Task: estimate the HSE06 result for Ga3Al2P2Sb3(11-20) (space group R3m, rhombohedral) (t_film = 8.3 Å) (remark: doubtful: it includes the strain energy of another functional's geometry).
Answer: surface energy per unit area 0.53 J m⁻²

Task: estimate the HSE06 result for the (100) surface of Ag2Sn (space group I4/mmm) (9.1 Å film) (remark: doubtful: it includes the strain energy of another functional's geometry).
Answer: surface energy per unit area 0.62 J m⁻²

Task: estimate the PET-OMat-S (machine-learned potential) result for In4AlN3P2(11-20) (space group R3m, rhombohedral) (t_film = 3.7 Å).
Answer: surface energy per unit area 0.32 J m⁻²

Q: What does r2SCAN+SOC give for the (100) surface of YPd2Si (space group Pnma) (10.9 Å film) (remark: doubtful: it includes the strain energy of another functional's geometry)?
A: The surface energy per unit area is 1.74 J m⁻².

Q: What does LDA+U give for UCuPO(100) (space group P4/nmm, tetragonal) (t_film = 3.7 Å) (remark: doubtful: it includes the strain energy of another functional's geometry)?
A: The surface energy per unit area is 1.49 J m⁻².

Q: What does HSEsol give for Ag3Al7(110) (space group C2/m, monoclinic) (t_film = 11.5 Å) (remark: doubtful: it includes the strain energy of another functional's geometry)?
A: The surface energy per unit area is 1.02 J m⁻².

Task: estimate the BEEF-vdW result for the (11-20) surface of Al2PSb (space group R3m) (8.2 Å film) (remark: doubtful: it includes the strain energy of another functional's geometry).
Answer: surface energy per unit area 0.58 J m⁻²

Task: estimate the HISS result for LaRhIn2(001) (space group Cmcm, orthorhombic) (t_film = 15.8 Å) (remark: doubtful: it includes the strain energy of another functional's geometry).
Answer: surface energy per unit area 1.28 J m⁻²

Q: What does r2SCAN give for Ag2TeI4(100) (space group I4/m, tetragonal) (t_film = 12.0 Å)?
A: The surface energy per unit area is 0.21 J m⁻².

Q: What does r2SCAN give for the (001) surface of PbF3 (space group Fm-3m) (18.0 Å film)?
A: The surface energy per unit area is 0.17 J m⁻².

Task: estimate the HSE06 result for the (100) face of cobalt monogermanide (CoGe) (space group Pnma, orthorhombic) (t_film = 5.4 Å) (remark: doubtful: it includes the strain energy of another functional's geometry).
Answer: surface energy per unit area 0.80 J m⁻²

Task: estimate the HISS result for FeCoSi(10-10) (space group P-62m, hexagonal) (t_film = 20.3 Å) (remark: doubtful: it includes the strain energy of another functional's geometry).
Answer: surface energy per unit area 2.03 J m⁻²

Q: What does PBEsol give for the (111) surface of Ti6In2O (space group Fm-3m) (4.8 Å film)?
A: The surface energy per unit area is 2.02 J m⁻².

Q: What does PBEsol give for the (010) surface of EuH2 (space group Pnma) (7.3 Å film)?
A: The surface energy per unit area is 0.85 J m⁻².

Q: What does PBEsol give for Mg2HgZn2Se5(11-20) (space group R3m, rhombohedral) (t_film = 6.2 Å)?
A: The surface energy per unit area is 0.40 J m⁻².

Q: What does LDA give for TiSnS4(001) (space group P21/c, monoclinic) (t_film = 12.2 Å) (remark: doubtful: it includes the strain energy of another functional's geometry)?
A: The surface energy per unit area is -0.04 J m⁻².

Q: What does HSE06 give for ScPd6Ga2(010) (space group C2/m, monoclinic) (t_film = 9.0 Å) (remark: doubtful: it includes the strain energy of another functional's geometry)?
A: The surface energy per unit area is 1.12 J m⁻².

Q: What does r2SCAN+SOC give for BaAuAgGe2(100) (space group I-4m2, tetragonal) (t_film = 9.1 Å)?
A: The surface energy per unit area is 0.78 J m⁻².

Task: estimate the r2SCAN result for Ag2SiAs2(110) (space group I-42d, tetragonal) (t_film = 12.0 Å).
Answer: surface energy per unit area 0.49 J m⁻²

Q: What does SevenNet-0+D3(BJ) (machine-learned potential) give for the (11-20) surface of AgF2H (space group R-3m) (5.5 Å film)?
A: The surface energy per unit area is 0.31 J m⁻².

Task: estimate the SevenNet-0 (machine-learned potential) result for the (100) surface of Cu5Ge (space group C2/m) (15.3 Å film).
Answer: surface energy per unit area 1.35 J m⁻²

Task: estimate the SCAN+rVV10 result for PdNi3B2(110) (space group Fmm2, orthorhombic) (t_film = 5.6 Å) (remark: doubtful: it includes the strain energy of another functional's geometry).
Answer: surface energy per unit area 2.44 J m⁻²

Task: estimate the vdW-DF2 result for CrRu2(010) (space group Pnma, orthorhombic) (t_film = 8.0 Å) (remark: doubtful: it includes the strain energy of another functional's geometry).
Answer: surface energy per unit area 2.10 J m⁻²

Q: What does MACE-MPA-0 (machine-learned potential) give for the (11-20) surface of HfCuZn (space group P-6m2) (10.7 Å film)?
A: The surface energy per unit area is 1.54 J m⁻².

Q: What does PET-OMAD-S (machine-learned potential) give for the (100) surface of ZrTiPd (space group P4/nmm) (7.9 Å film)?
A: The surface energy per unit area is 2.07 J m⁻².

Q: What does PBEsol give for Cu2P(100) (space group P4/nmm, tetragonal) (t_film = 10.9 Å)?
A: The surface energy per unit area is 0.97 J m⁻².

Task: estimate the HSE06 result for Mg5Se4Te(100) (space group I-4m2, tetragonal) (t_film = 6.4 Å).
Answer: surface energy per unit area 0.47 J m⁻²

Q: What does EAM (force field) give for the (110) face of ruthenium (Ru) (space group Fm-3m, cubic) (t_film = 16.0 Å)?
A: The surface energy per unit area is 2.90 J m⁻².

Q: What does PBEsol give for HfZrCoNi(110) (space group Amm2, orthorhombic) (t_film = 3.8 Å)?
A: The surface energy per unit area is 2.11 J m⁻².

Q: What does PET-OMat-S (machine-learned potential) give for the (11-20) surface of NbCuSe2 (space group P63mc) (8.8 Å film)?
A: The surface energy per unit area is 0.74 J m⁻².

Task: estimate the PET-OMat-S (machine-learned potential) result for the (11-20) surface of CsCaInBr6 (space group P312) (3.6 Å film).
Answer: surface energy per unit area 0.09 J m⁻²

Task: estimate the HSE06 result for Ruddlesden-Popper Ba2ZrO4(100) (t_film = 8.3 Å).
Answer: surface energy per unit area 0.85 J m⁻²